formula  space group  case  theory  remark  result
Rb6MnW2O12  C2/m  -  r2SCAN+U  the crystal is unstable  reaction energy for O$_2$ evolution 0.35 eV per molecule
TiFeSr$_2$O$_6$  R$\bar{3}$m  -  r2SCAN+U  the crystal is unstable  reaction energy for O$_2$ evolution 0.39 eV per molecule
IrSr$_2$LiO$_6$  I4/m  -  DFT-r2SCAN  -  reaction energy for O$_2$ evolution 0.93 eV per molecule
Co$_3$Sb$_4$O$_6$F$_6$  R3  -  r2SCAN+U  -  reaction energy for O$_2$ evolution 5.03 eV per molecule; relative mass loss Δm/m$_0$ for the first O$_2$ release step 11.0 %
Pt$_6$La$_4$O$_{19}$  I23  -  DFT-r2SCAN  -  reaction energy for O$_2$ evolution 1.58 eV per molecule; relative mass loss Δm/m$_0$ for the first O$_2$ release step 2.9 %
Lu$_2$CoS$_2$O$_{14}$Te$_2$  P$\bar{1}$  -  r2SCAN+U  -  reaction energy for O$_2$ evolution 4.09 eV per molecule; relative mass loss Δm/m$_0$ for the first O$_2$ release step 6.7 %
PaBiK$_2$O$_6$  Pm$\bar{3}$m  -  DFT-r2SCAN  the crystal is unstable  reaction energy for O$_2$ evolution 0.69 eV per molecule
WFe$_2$MgSr$_6$O$_{14}$  P4  -  r2SCAN+U  the crystal is unstable  reaction energy for O$_2$ evolution 1.57 eV per molecule
V$_4$Cu$_3$YO$_{12}$  Im$\bar{3}$  -  DFT-r2SCAN  the crystal is unstable  reaction energy for O$_2$ evolution 1.74 eV per molecule
CoBa$_2$SbO$_6$  P$\bar{6}$m2  -  r2SCAN+U  the crystal is unstable  reaction energy for O$_2$ evolution 0.42 eV per molecule
ordered K$_{0.5}$Na$_{0.5}$Ba$_2$IrO$_6$  P$\bar{1}$  -  DFT-r2SCAN  the crystal is unstable  reaction energy for O$_2$ evolution -1.12 eV per molecule
IrBa$_2$LiO$_6$  Fm$\bar{3}$m  -  DFT-r2SCAN  -  reaction energy for O$_2$ evolution 2.33 eV per molecule; relative mass loss Δm/m$_0$ for the first O$_2$ release step 2.3 %
CoCsGeO$_4$  Pna2$_1$  -  r2SCAN+U  the crystal is unstable  reaction energy for O$_2$ evolution -0.22 eV per molecule
NbNiBa$_2$O$_6$  Fm$\bar{3}$m  -  r2SCAN+U  the crystal is unstable  reaction energy for O$_2$ evolution -0.16 eV per molecule
Ni$_4$Cu$_3$LaO$_{12}$  Im$\bar{3}$  -  DFT-r2SCAN  -  reaction energy for O$_2$ evolution 0.64 eV per molecule; relative mass loss Δm/m$_0$ for the first O$_2$ release step 2.5 %
Pd3Ti2Ta2O12  C2/m  -  r2SCAN+U  the crystal is unstable  reaction energy for O$_2$ evolution 1.16 eV per molecule
PaCuSr$_2$O$_6$  P2$_1$/c  -  DFT-r2SCAN  the crystal is unstable  reaction energy for O$_2$ evolution -1.31 eV per molecule
Rb2Os2O9  C2/m  -  DFT-r2SCAN  the crystal is unstable  reaction energy for O$_2$ evolution -0.10 eV per molecule
Ta$_3$Cu$_6$La$_3$Ba$_6$O$_{25}$  Pmm2  -  DFT-r2SCAN  the crystal is unstable  reaction energy for O$_2$ evolution 0.32 eV per molecule
NdPa2O6  P-3m1  -  DFT-r2SCAN  -  reaction energy for O$_2$ evolution 11.56 eV per molecule; relative mass loss Δm/m$_0$ for the first O$_2$ release step 4.6 %
Os$_2$K$_2$O$_9$  C2/c  -  DFT-r2SCAN  the crystal is unstable  reaction energy for O$_2$ evolution 0.23 eV per molecule
Os$_2$Dy$_5$O$_{12}$  C2/m  -  DFT-r2SCAN  the crystal is unstable  reaction energy for O$_2$ evolution 2.90 eV per molecule
WCoRb$_2$Te$_2$O$_{12}$  C2/m  -  r2SCAN+U  the crystal is unstable  reaction energy for O$_2$ evolution -1.31 eV per molecule
Ti22Ta2O49  Pmm2  -  r2SCAN+U  the crystal is unstable  reaction energy for O$_2$ evolution 1.07 eV per molecule
PrPa2O6  P-3m1  -  DFT-r2SCAN  -  reaction energy for O$_2$ evolution 11.56 eV per molecule; relative mass loss Δm/m$_0$ for the first O$_2$ release step 4.6 %
Co$_5$Li$_4$Ge$_3$O$_{16}$  P2  -  r2SCAN+U  the crystal is unstable  reaction energy for O$_2$ evolution -0.04 eV per molecule
KWO3  Pm-3m  species: O2  DFT-r2SCAN  -  reaction energy for O$_2$ evolution 6.72 eV per molecule; relative mass loss Δm/m$_0$ for the first O$_2$ release step 5.9 %
IrBa$_2$KO$_6$  P2$_1$/c  -  DFT-r2SCAN  the crystal is unstable  reaction energy for O$_2$ evolution 0.26 eV per molecule
Ir$_2$K$_6$O$_9$  P2$_1$/c  -  DFT-r2SCAN  the crystal is unstable  reaction energy for O$_2$ evolution 1.39 eV per molecule
CoK$_2$Te$_3$O$_{12}$  R$\bar{3}$m  -  r2SCAN+U  -  reaction energy for O$_2$ evolution 0.17 eV per molecule; relative mass loss Δm/m$_0$ for the first O$_2$ release step 2.2 %
Nb$_2$Ti$_{24}$O$_{53}$  C2  -  r2SCAN+U  the crystal is unstable  reaction energy for O$_2$ evolution -9.60 eV per molecule
PaVO5  Pba2  -  DFT-r2SCAN  -  reaction energy for O$_2$ evolution 3.46 eV per molecule; relative mass loss Δm/m$_0$ for the first O$_2$ release step 1.5 %